| formula | system | functional | remark | result |
|---|---|---|---|---|
| interstitial O in a stack of monoclinic HfO2(010) between TiN(001) electrodes with 7.5 extra O per nm² | 9.9 Å from the electrode's outer plane at interface 2, in the monoclinic HfO2, 9.4×10¹³ per cm² | r2SCAN | one site in one model | defect charge state with EF aligned to the electrode Fermi level -2 e; number of electrons the electrode gains from the defect, from Bader analysis -0.68; Bader partial charge of O -1.32 e; shortest bond length of the O atom, to Hf 2.08 Å |
| single missing O atom in a stack of monoclinic ZrO2(010) between two TiN(001) electrodes with 5.5 further O atoms per nm² | 4.6 Å from the electrode's outer plane at interface 2, in the monoclinic ZrO2, at a site bonded to 4 Zr, 9.2×10¹³ per cm² | r2SCAN | one site in one model; only metastable here | defect charge state with EF aligned to the electrode Fermi level 1 e; number of electrons the electrode gains from the defect, from Bader analysis 0.37; shortest distance across the vacancy, Zr-Zr 3.43 Å |
| La_Hf defect in a Mo(110)/monoclinic HfO2(010)/Mo(110) capacitor (O excess of 5.6 nm⁻²) | 10.6 Å from the electrode's outer plane at interface 2, in the monoclinic HfO2, at a site bonded to 7 O, 9.4×10¹³ per cm² | r2SCAN | one site in one model | defect charge state with EF aligned to the electrode Fermi level -1 e; number of electrons the electrode gains from the defect, from Bader analysis -0.39; Bader partial charge of La 2.14 e; shortest bond length of the La atom, to O 2.24 Å |